Simulation summary

| Crystal | System | Theory | Remark | Stable charge with the Fermi level at the VBM of Si [e] | Stable charge with the Fermi level at the CBM of Si [e] |
|---|---|---|---|---|---|
| interstitially incorporated H close to where the SiO₂ film meets the Si(001) substrate in model 2 | 1.1 Å into Si, measured from interface 1, 2 Si bonds (q = +1), 1 Si bonds (q = -1) | HISS | one site in one model; shallow levels aren't counted; includes a wider rearrangement of the stack; its depth differs with its charge | 1 | -1 |
| silicon monovacancy near the interface of HfO₂ with the (001) face of silicon | 3.1 Å deep in Si, interface 1, top HfO₂/Si(001) interface | TASK | one site in one model; shallow levels aren't counted; includes a wider rearrangement of the stack; the carrier is trapped on other atoms nearby; its rebonding leaves an atom further out short of a bond | 2 | -2 |
| interstitial H near the interface of Si3N4 on Si(001) | 0.4 Å into the amorphous Si3N4 from interface 1, bonded to 1 N at charge +1, bonded to 1 Si at charge -1 | r2SCAN | one site in one model; shallow levels aren't counted; its depth differs with its charge | 1 | -1 |
| H-containing Si vacancy near the interface of HfSiO₄ on (001) Si | 3.1 Å deep in Si, interface 1, top HfSiO₄/Si(001) interface | TASK | one site in one model; shallow levels aren't counted; includes a wider rearrangement of the stack; its depth differs with its charge | 1 | -1 |
| vacant O site near the junction of Al₂O₃ with the (001) surface of Si | lower Si(001) face, interface 2 with a-Al₂O₃, site 5.3 Å into the Al₂O₃, bonded to 3 Al | r2SCAN | one site in one model; shallow levels aren't counted; includes a wider rearrangement of the stack; a lower structure may be missing | 2 | 0.00 |